Calculated properties

Q: What does r2SCAN meta-GGA give for LiNbO₃ (lithium niobium oxide) (space group R3c, no. 161) (LiNbO3-type structure, in compression along [0001], other stresses relaxed)?
A: The distance between the Nb-O neighbours that the load stretches most (at 10% compressive strain) is 2.079 Å, the distance between the Nb-O neighbours that the load stretches most (at 12% compressive strain) is 2.074 Å, the distance between the Nb-O neighbours that the load stretches most (at 14% compressive strain) is 2.070 Å and the distance between the Nb-O neighbours that the load stretches most (at 16% compressive strain) is 2.069 Å.